{"compound": "amorphous SiO2 with 4.1 OH per nm²", "system": "reaction O-H* + HfCp2Cl2 → O-Hf(C5H5)2Cl* + HCl (HfCp2Cl2 = dichlorobis(cyclopentadienyl)hafnium) at a full inhibitor layer of acetic acid (bound by AcOH + OH* → C2H3O2* + H2O; 3.4 per nm²), less one molecule per cell,, 1.45 nm² cell", "method": "HSE06-D3(BJ)//r²SCAN+rVV10", "remark": "not checked against measurements; one patch of a glass that a learned potential made; the slab has a lower form", "reaction energy from the separated reactants to the adsorbed products [eV]": 0.03}
{"compound": "CH₂OH* → HCHO* + H* on the Si-terminated tetragonal MoSi₂(112) surface", "method": "rev-vdW-DF2", "remark": "not checked against measurements", "reaction energy at infinite separation of the adsorbed species [eV]": -0.62}
{"compound": "surface dissociation step CCCC(ad) → 2 C2(ad) on iridium(111)", "method": "RPBE//rev-vdW-DF2", "remark": "not checked against measurements", "reaction energy at infinite separation of the adsorbed species [eV]": 0.09}
{"compound": "reaction Ti(CH3CH(CH3)O)3(NH)* → Ti(CH3CH(CH3)OH)(CH3CH(CH3)O)2N* on N/Ti-terminated TiN(100)", "method": "optB88-vdW//rev-vdW-DF2", "remark": "this method puts whole depositions too far uphill", "reaction energy at infinite separation of the adsorbed species [eV]": 1.53}